crystal, space group, system, theory, remark, result
tetragonal HfSiO4, No. 141, "La–N defect pair (LaHf–NO), lowest-energy structure taken separately for each charge", r2SCAN, the pair may not be bound; not checked against measurements, transition level above valence band (0/-1) 1.30 eV; pressure coefficient of the transition level's height above the valence band (0/-1) 0 meV/GPa; pressure coefficient of the transition level's depth below the conduction band (0/-1) 24 meV/GPa
wurtzite BeO, P63mc, Pt on Be's site, r²SCAN with HSE06 band edges, "spin-orbit coupling matters here, and is left out; less sure for a partly filled d or f shell; an unsure finite-size correction; the carriers may be the host's own; a charge may not be stable; the host's gap may be too narrow", transition level above valence band (+3/+2) 0.31 eV; transition level below conduction band (+3/+2) 9.26 eV
orthorhombic ordered Mg0.5Zn0.5O, No. 26, "interstitial Cl atom (Cl_i), atomically ordered alloy", DD-RSH-CAM, a lower state may be missing; the host's gap may be too wide; the guest may have taken a host atom's site; this method missed its lab check, transition level above valence band (+1/-1) 3.96 eV; transition level below conduction band (+1/-1) 1.77 eV
cubic ordered ZnSe0.25S0.75, No. 215, "interstitial H atom (H_i), atomically ordered alloy", DD-RSH-CAM, a lower state may be missing; this method missed its lab check, transition level above valence band (+1/-1) 2.28 eV; transition level below conduction band (+1/-1) 1.43 eV
monoclinic ordered Ga0.125Al0.875N, No. 8, "Pb incorporated on the Ga sublattice (PbGa), atomically ordered alloy", HSE06, "spin-orbit coupling matters here, and is left out; a charge may not be stable; the host's gap may be too narrow; this method missed its lab check", transition level above valence band (+1/0) 3.48 eV; transition level below conduction band (+1/0) 1.75 eV; transition level above valence band (0/-1) 3.65 eV; transition level below conduction band (0/-1) 1.58 eV
interstitial Pt inside the layer in free-standing monolayer 2H-MoTe2, -, -, dielectric-dependent range-separated hybrid r²SCAN, such values missed their lab check, transition level above valence band (+2/+1) -0.04 eV; transition level below conduction band (+2/+1) 1.95 eV; transition level relative to the vacuum level (+2/+1) -5.44 eV; transition level above valence band (+1/0) 0.58 eV; transition level below conduction band (+1/0) 1.32 eV; transition level relative to the vacuum level (+1/0) -4.81 eV
orthorhombic HfO2, No. 29, "W incorporated on the Hf sublattice (WHf), total magnetic moment 1 μB for q = -5 and 0 μB for q = -6", DD-r²SCAN, one charge is never the lowest (negative U); the same atoms are lower as another defect; an unsure charge correction; the host itself traps this carrier about as well, transition level above valence band (-5/-6) 6.31 eV; transition level below conduction band (-5/-6) 0.56 eV
Si2CN4, Aea2, K on Si's site, DD-RSH-CAM, a charge may not be stable, transition level above valence band (+1/0) 2.37 eV; transition level below conduction band (+1/0) 5.08 eV; transition level above valence band (0/-1) 2.44 eV; transition level below conduction band (0/-1) 5.02 eV
GaN, -, "B–Fe defect pair (BGa–FeGa), total magnetic moment 4 μB for q = +1 and 5 μB for q = 0", r2SCAN, may be a broken-symmetry spin state; this method missed its lab check, transition level above valence band (+1/0) 0.06 eV; transition level below conduction band (+1/0) 2.30 eV
cubic ordered Ga0.75Al0.25P, No. 215, "As incorporated on the Al sublattice (AsAl), atomically ordered alloy", G0W0 from r²SCAN + r²SCAN relaxation energies, a charge may not be stable; not converged with the cell's size; not checked against measurements, transition level above valence band (0/-1) 2.50 eV
Al adatom on a freestanding SnO monolayer, -, -, HSE06, the defect holds the carrier little better than the perfect sheet does; the same atoms are lower as another defect; such values missed their lab check, transition level above valence band (+2/+1) -0.09 eV; transition level below conduction band (+2/+1) 4.08 eV; transition level relative to the vacuum level (+2/+1) -6.19 eV
alpha-Al2O3, R-3c, "Hf on Al's site next to interstitial O, in its lowest form at each charge", r2SCAN, not checked against measurements, transition level above valence band (+1/-1) 2.54 eV; pressure coefficient of the transition level's height above the valence band (+1/-1) -3 meV/GPa; pressure coefficient of the transition level's depth below the conduction band (+1/-1) 53 meV/GPa